With PBE+D3(BJ), we obtain for a P dopant on a S site (3-fold site) in a sheet of bismuth trisulfide (Bi2S3) (4.76% P doping) a calculated widest gap near the Fermi level of 0.917 eV and a calculated gap between filled and empty levels of 0.000 eV.
With revPBE, we obtain for V substituting for Ta in TaCuS2 [P63mc] (1 in 8) a density of states within about 0.4 eV of the Fermi level of 0.064 states/eV per atom.
With DFT-PBE, we obtain for a neutral Ge vacancy (next to 1 Ge and 3 Si) in SiGe [Pmm2] (32-atom cell) a mean outward shift of the defect site's first shell of neighbours of -0.313 Å and a largest shift of a host atom of 0.468 Å.
Calculations on Ga8Au3Sc3 [C2/m] with DFT-PBE yield a lattice constant a of 12.96 Å, a lattice constant b of 9.971 Å and a lattice constant c of 4.178 Å.
Calculations on actinium nitride (AcN) [P63mc] with DFT-PBEsol yield a density of states within about 0.4 eV of the Fermi level of 0.103 states/eV per atom.
Calculations on the (001) face of rhodium dioxide (RhO2) [P42/mnm] (6.2-Å-thick slab) with DFT-PBEsol yield an electron affinity of 5.36 eV.
Calculations on the (11-20) face of Al3PAs2 [P3m1] (4.0-Å-thick slab) with PBE+D3 yield an electron affinity of 3.72 eV.
Calculations on B1 magnesium selenide with CHGNet 0.3.0 (machine-learned potential) yield a volume of 20.8 Å³/atom.
With DFT-PBEsol, we obtain for a Sc dopant on a Zr site (site 2 of 2) in Zr3HfO8 [Pmm2] (site fraction 1/6) (remark: doubtful) a net spin moment of the cell of 0.188 μB and a largest spin moment on one atom of 0.018 μB.
With DFT-PBE, we obtain for the (110) face of rutile zinc difluoride (10.0-Å-thick slab) an ionization energy of 7.99 eV.
With rev-vdW-DF2, we obtain for a 2D form of iron(II) chloride (FeCl2) [R-3m] (thickness of 2 layers) a mean distance to the nearest neighbour of 2.449 Å, a height between the outermost atoms of 8.726 Å and a mean spacing of the layers of 5.902 Å.
Calculations on In3Ga3Sb2As4 [Cm] with DFT (LDA) (remark: doubtful: the gap is so narrow that the bands may be crossed or inverted) yield a calculated smallest direct gap of 0.057 eV.